{"formula": "PtOF2", "case": "Se substituting for F (2-fold site) in a sheet, 1 in 16", "xc": "DFT-HSE06", "cell parameter a [Å]": 4.937, "unit-cell parameter b [Å]": 5.002, "height difference Δz between the highest and lowest atoms [Å]": 5.770, "mean distance between the dopant and its 2 nearest neighbours [Å]": 2.370, "ΔA_atom/A_atom [%]": 1.576}
{"formula": "Ca2PbSrTe4", "sg": "P2/m, #10", "xc": "DFT-HSE06", "calculated widest band gap in the vicinity of the Fermi level [eV]": 2.697, "calculated electronic gap between occupied and empty levels [eV]": 2.697}
{"formula": "Ca3Cu8Ga3", "sg": "P-1, #2", "case": "neutral Cu-on-Ga antisite defect (Cu_Ga) (4-fold site), relative to the pure elements, supercell of 28 atoms", "xc": "r2SCAN+rVV10", "E_form [eV]": 0.77}
{"formula": "C4Fe3LuMnSc", "sg": "C2, #5", "xc": "DFT-HSE06", "formation energy [eV per atom]": 0.27}
{"formula": "GaIr7", "sg": "Fm-3m, #225", "case": "neutral Ga monovacancy (V_Ga), 32-atom supercell", "xc": "DFT-HSE06", "remark": "doubtful", "density of states N(E) averaged over approximately EF ± 0.4 eV [states/eV per atom]": 0.539}
{"formula": "Ti2Si", "sg": "P-62m", "case": "(10-10) surface, 17.7 Å film", "xc": "DFT (LDA)", "density of states N(E) averaged over approximately EF ± 0.2 eV [states/eV per atom]": 0.860}
{"formula": "CoIn2Sc3", "sg": "P4/mmm, #123", "case": "neutral Sc monovacancy (V_Sc) (12-fold site), relative to the pure elements, supercell of 24 atoms", "xc": "DFT-PBEsol", "remark": "doubtful", "E_form [eV]": 1.63}
{"formula": "AgCaPt4", "sg": "F-43m, #216", "case": "neutral interstitial H (H_i), relative to the pure elements, supercell of 24 atoms", "xc": "rev-vdW-DF2", "remark": "doubtful: it includes the strain energy of another functional's geometry", "E_form [eV]": 0.43}